With HSE, we obtain for RbGa3 (space group I-4m2, tetragonal) a calculated energy gap of 0.6 eV.

Calculations on C8H10N2O3 (space group Cc, monoclinic) with r2SCAN+rVV10 yield an elastic stiffness constant C46 of 1.8 GPa.